Simulation summary

Calculations on CuLa₄O₇ (C2/m) with r2SCAN yield a V/N of 15.1 Å³ per atom.
With HSE06+D3, we obtain for C₄H₉PO₄Se (Pc) (at 4 GPa) a V/N of 8.9 Å³ per atom.
With PBEsol, we obtain for Au₃CuLa₂Sn₄ (P4̄m2) (-0.8% biaxial strain in the (110) plane) a V/N of 23.0 Å³ per atom.
Calculations on GaN₆Sc₄Y (P2/m) (+1.5% uniaxial strain along [100]) with PBEsol yield a V/N of 11.6 Å³ per atom.